TiNb (space group Pm-3m), (110) surface, 13.7 Å film by HSE06 => theoretical band gap 0.00 eV
Ce2Pd2Pb (space group P4/mbm), (100) surface, 3.9 Å film by r²SCAN => theoretical band gap 0.00 eV